| formula | symmetry | case | functional | remark | result |
|---|---|---|---|---|---|
| (0001) surface of GaN with an F : top-Ga ratio of 3 : 4, loaded with 7.6 HF/nm² | - | 1.05 nm^2 surface supercell | r2SCAN+rVV10 | a rebuilt layer, which a real surface needn't reach; the polar slab has an unscreened field | mean Bader charge before the modification (surface N bonded to 1 H of the added atoms) -1.67 e; mean Bader charge after the modification (surface N bonded to 1 H of the added atoms) -1.48 e; mean length of the intact back bonds to Ga before the modification (surface N bonded to 1 H of the added atoms) 1.911 Å; mean length of the intact back bonds to Ga after the modification (surface N bonded to 1 H of the added atoms) 1.949 Å |
| zinc blende GaN co-doped with 8.33% Li and 16.7% Hf on the cation sites | - | fully relaxed, single Ga36Hf8Li4N48 SQS | r²SCAN | not checked against measurements | lattice constant a 4.583 Å |
| one Re atom on a free-standing trigonal-prismatic (1H) WSe2 monolayer with two adjacent Se top-bottom pairs missing | - | - | r2SCAN+rVV10 | not checked against measurements; leaving the opening costs more; at its deepest site the atom has taken the place of one W, which it pushed off | barrier to pass through the sheet from its deepest site 0.77 eV |
| ZrCl4* + H* → ZrCl3* + HCl* step on Al-terminated ZrAl3(110) with the D0₂₃ structure | - | - | rev-vdW-DF2 | this method puts whole depositions too far uphill | reaction energy (each species adsorbed separately) 2.32 eV |
| reaction WOCl4* + Si* → WOCl3* + SiCl* on Si-terminated tetragonal WSi2(112) precovered with 14.5 Si per nm² | - | cell cross-section 1.24 nm^2 | harmonic transition-state theory on rev-vdW-DF2 | this method missed its lab check on clean surfaces' barriers; the surface itself rearranges; the layer rearranges into a lower form than its reference; the search may have missed a lower arrangement of the layer; only an estimate, as no saddle converged | log10 of the forward rate constant in s⁻¹ (200 °C, per site at unit coverages) 4.5; log10 of the forward rate constant in s⁻¹ (300 °C, per site at unit coverages) 6.1; log10 of the forward rate constant in s⁻¹ (400 °C, per site at unit coverages) 7.2; log10 of the backward rate constant in s⁻¹ (300 °C, per site at unit coverages) -3.6 |
| R3m InGaZnO4 with Nb substituted for 4% of the Ga atoms (4.9×10²⁰ cm⁻³) | - | periodically doped crystal, Ga and Zn segregated by layer, neutral dopants in a Cs configuration, cell held at the pristine r2SCAN size and shape, no spin-orbit interaction | TASK on r2SCAN geometries | not checked against measurements | Fermi level above the conduction band edge (undoped host with as many electrons in jellium) 1.061 eV |
| α-aluminium oxide | - | In_Al, spin-polarized, total moment 0 μB at charge state 0 and 1 μB at charge state -1 | HSE06 | one charge is never the lowest (negative U); such energies were too low in their lab check | vertical photoionization energy (electron release from charge -1) 2.27 eV; vertical emission energy if radiative (hole capture at charge -1) 5.85 eV |
| alpha-quartz SiO2 | P3221 | vacancy of O next to a vacancy of O, net spin 1 μB at charge +3 and 0 μB at charge +2, in a metastable form at charge +2 | HISS | one charge is never the lowest (negative U); an unsure charge correction; one vibration describes it poorly; such values missed their lab check | Huang Rhys factor (charge +3, from the geometry of charge +2) 32; effective phonon energy (charge +3, along the +3/+2 configuration coordinate) 57 meV; Huang Rhys factor (charge +2, from the geometry of charge +3) 91; effective phonon energy (charge +2, along the +3/+2 configuration coordinate) 29 meV; emission width at 0 K (electron capture at charge +3) 0.52 eV; emission width at 0 K (hole capture at charge +2) 0.55 eV |
| pristine Co(0001) | - | surface Co atom (bonded to 9 Co, and to 2 C and Mo of the adsorbate; 0.3 Å above the adsorbate-free surface's top heavy atom) beside intact adsorbed Mo(C6H6)2, at a coverage of 1.19/nm² | RPBE ΔSCF on r2SCAN+rVV10 geometries | its lab check passed, but had no case like this; partly dissociated, with a bond stretched by over 18%; about the mean of a spin-split line | core-level Co 2p3/2 binding-energy shift (relative to the substrate's own line) -0.12 eV |
| clean (110) surface of GaAs | - | F atom (bonded to As of the surface) of reacted F2 (split into F (on As) and F (on Ga)), at a coverage of 0.74/nm² | HSE06 ΔSCF on r2SCAN+rVV10 geometries | its lab check passed, but had no case like this; other products may be lower | core-level F 1s binding energy (from the vacuum level of the adsorbate-free surface, calibrated to one measured line) 689.30 eV |
| H-terminated Si0.5Ge0.5(100)-(2×1) with one H per dimer atom | - | etch step (*Ge)(*GeH)(*Si)Si(OH) + H2O(g) + H2O(g) → (*Ge)(*Si)Si(OH)2 + *GeH2 + H2O(g) (H2O breaking the Si-Ge dimer bond, with a second H2O as the proton's relay), reacting Si initially bonded to O (1.66 Å), Si (2.36 Å), Ge (2.40 Å) and Ge (2.46 Å), breaking the 2.46 Å bond, cell area 1.22 nm² | rev-vdW-DF2//r2SCAN+rVV10 | not checked against measurements; one random arrangement of the alloy | co-adsorption energy of both molecules before reaction (negative if bound) -0.86 eV; reaction energy (from the separated reactants to the separated products) -0.91 eV; reaction energy (from the separated reactants to the adsorbed products, before desorption) -1.10 eV; desorption energy of the gaseous product 0.19 eV |
| a-In-Zn-O (cation ratio In:Zn = 5:1) | - | O atom (neighbours Zn at 2.03 Å (which has 4 O), In at 2.12 Å (5 O), In at 2.20 Å (6 O), In at 2.38 Å (5 O); 3.1 Å from the defect) at an O vacancy holding one H (charge +1; as H on metal; the missing O was bonded to 3 In; nearest metals In at 1.9 Å, In at 2.0 Å, In at 2.1 Å, In at 3.6 Å and In at 3.7 Å) | r²SCAN | such values missed their lab check; a learned potential made the glass | quadrupole coupling C_Q of ¹⁷O 1.17 MHz; field-gradient asymmetry η 0.43 |
| Co substituting for Al at the coincidence interface of NiAl(110) with Ta-terminated WC-type TaN(0001) | - | one solute atom per 1.51 nm², matched at 13:20 surface cells, rotated by 16.1°, TaN strained by 1.5% and -0.6% | r²SCAN | this method missed its lab check; an idealized interface, with no sites tried inside the TaN; the host has moments that may be an artifact; its electronic state is unsure; the conductor would break within itself first | Rice-Wang change in the work of separation per solute atom (negative if embrittling) (solute on the NiAl fracture surface) 0.82 eV; change in the work of separation per area (solute on the NiAl fracture surface) 0.09 J/m² |
| MoO2Cl2 on clean InAs(110) | - | coverage 0.64 × 10¹⁴ cm⁻², molecular state | r2SCAN+rVV10 | - | deformation energy of the surface 0.47 eV; deformation energy of the adsorbate 1.69 eV; interaction energy of the deformed adsorbate and surface -3.56 eV; nonlocal dispersion term of the adsorption energy -0.39 eV; zero-point energy change on adsorption 0.01 eV; highest harmonic wavenumber of the adsorbate 982 cm-1 |
| CH3CHOH adsorbed on Mo(110) precovered with 2.7 CH2CHCH2 per nm² | - | 1.12 nm² cell | optB88-vdW//rev-vdW-DF2 | the same calculation in rev-vdW-DF2 missed its lab check on clean surfaces | formation energy (against CH4(g), H2O(g) and H2(g)) 1.30 eV; change in adsorption energy from the clean surface (positive if weaker) 0.33 eV |
| reaction Ru(cymene)(chd)* → Ru(chd)* + cymene* on Ru(10-15) precovered with 5.9 O per nm² | - | 1.69 nm² cell, chd: 1,3-cyclohexadiene, cymene: p-cymene | RPBE//rev-vdW-DF2 | the layer rearranges into a higher form than its reference, and a lower one may exist; an adsorbate's ring lies on the surface, and has nearly left its metal; an adsorbed state may be short-lived; it may split as it lands; the barrier may be far too high, as the path may not begin at the reactant's lowest pose; the search may have missed a lower arrangement of the layer; the path may rise further; only an estimate, as no saddle converged; the reactant is unbound in this method, so this means little | activation barrier from the adsorbed reactant 0.35 eV |
| amorphous form of Ga2O3 | - | O atom (bonded to 3 Ga; 2.69 Å from the defect) (the lower in coupling of 2 such) at an O vacancy (charge +2; the missing O was bonded to 3 Ga; nearest metals Ga at 1.9 Å, Ga at 2.4 Å, Ga at 2.7 Å, Ga at 3.0 Å and Ga at 3.2 Å) | LAK on r2SCAN geometries | such values missed their lab check; a learned potential made the glass | quadrupole coupling C_Q of ¹⁷O 5.06 MHz |
| free pair of neutral rhenium and osmium atoms | - | energies in the center-of-mass system, classical scattering by the repulsive branch of the lowest state identified | scalar-relativistic LDA | not checked against measurements | momentum-transfer cross section (at 100 eV) 5.02 Å²; momentum-transfer cross section (at 300 eV) 3.52 Å²; momentum-transfer cross section (at 1000 eV) 2.16 Å²; momentum-transfer cross section (at 3000 eV) 1.28 Å² |
| amorphous In2O3 | - | O atom (bonded to 4 In; 3.61 Å from the defect) at interstitial H (charge +1; as a hydroxyl; nearest metals In at 2.4 Å, In at 2.7 Å, In at 2.8 Å, In at 2.9 Å and In at 3.7 Å) | LAK on r2SCAN geometries | such values missed their lab check; a learned potential made the glass; the sign means little, as η is near 1 | quadrupole coupling C_Q of ¹⁷O 1.48 MHz |
| SiO2 on Si0.75Ge0.25(001) strained to Si | - | O atom (bonded to 2 Si at 1.60 to 1.64 Å with an angle of 150°; 3.0 Å from the defect's centre; 4.2 Å into the amorphous SiO2 from the interface) at interstitial H (charge -1; 4.5 Å into the amorphous SiO2 from the interface) in a stack | HSE06 ΔSCF | atoms' shifts narrowly missed their lab check; one small model of the interface; the alloy is an ordered stand-in | core-level O 1s binding-energy shift (relative to the mean line inside the amorphous SiO2 without the defect) -1.11 eV |
| amorphous As2Se3 | - | one H2O molecule, at one cell's bottleneck, centred 2.43 Å from the nearest atom of the undisturbed glass, closest contact H to Se 2.66 Å | r2SCAN on r2SCAN+rVV10 geometries | not checked against measurements; a learned potential made the glass; a lower path may be missing | barrier to permeation (highest point of the easiest path through the glass, relative to the free gas) 0.27 eV; barrier to diffusion (highest point of the easiest path through the glass, relative to the lowest site) 0.75 eV |
| the gas-phase protolysis Zr(OH)3Cl + H2O → Zr(OH)4 + HCl | - | - | ωB97X-D3(BJ) | - | activation entropy at 298 K and 1 bar (from separated reactants, singlet path) -141.5 J/(mol K); zero-point contribution to the activation enthalpy (from separated reactants, singlet path) -5.7 kJ/mol |
| bare Ta(110) | - | reaction BH3 → BH2* + H* (dissociative adsorption), 1.23 nm² cell | r2SCAN+rVV10 | not checked against measurements | adsorption energy before reaction (negative if bound) -3.18 eV; reaction energy (from the separated reactants to the product) -3.71 eV; reaction energy (from the separated reactants to the product, at the best site found) -3.92 eV |
| F diffusion along the Σ5 (001) twist grain boundary in bcc W | - | - | r²SCAN | this method missed its lab check | migration barrier of the interstitial F (along [310]) 0.82 eV; migration barrier of the interstitial F (along [-130]) 0.82 eV |
| beta-Si3N4 | P63/m | Ge on Si's site next to Si on N's site, charge +2, spin 1/2, on the N site with 3 Si at a mean 1.74 Å, about Cs symmetry, nucleus: N with 3 Si at 1.73 Å, 5.39 Å from the atom with the most spin, mean of 2 alike | HSE06 | - | isotropic ¹⁴N hyperfine coupling a 1.17 MHz; axial ¹⁴N hyperfine coupling b (A∥ = a + 2b) 0.28 MHz; quadrupole coupling eQVzz/h of ¹⁴N -2.33 MHz; field-gradient asymmetry η 0.08; net spin on the atom (in its Voronoi cell) 0.005 electrons; net p spin on the atom (in its PAW sphere) 0.003 electrons |
| HfO2 | Pca21 | N on O's site, on the O site with 4 Hf neighbours at a mean 2.18 Å, net spin 0 μB at charge +7 and 1 μB at charge +6 | HSE06 | it has rearranged away from the named sites; a lower electronic state was found; one charge is never the lowest (negative U); an unsure charge correction; the carrier changes its orbital on the way; one vibration describes it poorly; a lower structure may be missing; such barriers missed their lab check, and real ones can be far lower | Marcus capture barrier (electron capture at charge +7) 0.18 eV; classical capture barrier from the configuration-coordinate curves (hole capture at charge +6) 0.42 eV; Marcus capture barrier (hole capture at charge +6) 0.27 eV |
| germanium (100) surface in the 2×1 reconstruction with one hydrogen atom at each end of every dimer | - | etch step (*Ge)GeF3 + HF(g) + NH3(g) → *GeH + GeF4(g) + NH3(g) (HF breaking the last Ge-Ge back bond, with NH3 as the proton's relay; once the site has reacted with 2 HF), supercell cross-section 1.28 nm² | rev-vdW-DF2//r2SCAN+rVV10 | r2SCAN+rVV10 missed its lab check on barriers; a higher saddle may lie on the way; may include the relief of strain in an etched pit; the saddle covers only part of the step | reverse barrier (from an intermediate) 0.49 eV |
| tantalum mononitride (TaN) | P-62m | S_i diffusion, S sitting on an N site, N displaced, slowest direction, in-plane (001) | RPBE + harmonic transition-state theory on rescaled r2SCAN geometries and vibrations | not checked against measurements; the small cell strains the interstitial, raising its energy; the small cell strains the saddle, raising its energy; one saddle of the network is mostly a move of host atoms, with an assumed prefactor; a lower path may have been missed; most of the impurity would be trapped at vacancies, so a measured diffusivity would be lower | log10 of the diffusivity in m²/s (100 °C) -71.5; log10 of the diffusivity in m²/s (400 °C) -42.5; log10 of the diffusivity in m²/s (800 °C) -29.1; activation energy of diffusion (Arrhenius slope at 400 °C) 4.81 eV; log10 of the diffusion prefactor D0 in m²/s (400 °C) -6.5 |
| exchange reaction SiHCl2CH3(g) + Al(CH3)3(g) → SiCl2(CH3)2(g) + AlH(CH3)2(g) | - | - | PW6B95-D3(BJ)//ωB97X-D3(BJ) | not checked against measurements | activation enthalpy at 298 K (from separated reactants, singlet path) 71.1 kJ/mol |
| a-Ga-Zn-O (cation ratio Ga:Zn = 1:2) | - | Zn atom (bonded to 4 O; 3.25 Å from the defect) at an O vacancy with one H 2.1 Å away (charge +1; as H on metal; the missing O was bonded to 3 Ga; the metals nearest to the vacant site are Ga at 1.9 Å, Ga at 2.2 Å, Ga at 2.4 Å, Zn at 2.6 Å and Zn at 2.7 Å) | HSE06 on r2SCAN geometries | such values missed their lab check; a learned potential made the glass | quadrupole coupling C_Q of ⁶⁷Zn 18.8 MHz |
| cubic diamond (carbon) | - | B_C–H_i center, spin-polarized, total moment 0 μB at charge state 0 and 1 μB at charge state -1 | HSE06 | the pair isn't bound at some charges | transition level above valence band (0/-1) 4.22 eV; transition level below conduction band (0/-1) 1.07 eV |
| bare Pt(111) | - | ordered monolayer of the carboxylic acid C19H38O2 (R-COOH → RCOO* + ½ H2, R = octadecyl) | BEEF-vdW on rev-vdW-DF2 geometries | this kind of calculation missed its lab check | packing density with the lowest energy per molecule (out of 3.75, 4.28 and 5) 4.28 molecules/nm² |